{"compound": "an O vacancy near the interface of orthorhombic Hf0.5Zr0.5O2(100) on amorphous SiO2", "system": "1.8 Å into the orthorhombic Hf0.5Zr0.5O2 from interface 2, at a site bonded to 1 Hf + 2 Zr", "method": "DFT-HSE06", "remark": "one site in one model; a metastable level; this method missed its lab check", "vertical level above valence band of orthorhombic Hf0.5Zr0.5O2 (charge 0 to -1) [eV]": 5.66, "reorganization energy in the final charge state, q = 0 → -1 [eV]": 0.64, "vertical level above valence band of orthorhombic Hf0.5Zr0.5O2 (charge -1 to 0) [eV]": 4.00, "reorganization energy in the final charge state, q = -1 → 0 [eV]": 1.02, "configuration-coordinate difference ΔQ between the 0 and -1 charge states [amu^½ Å]": 3.5}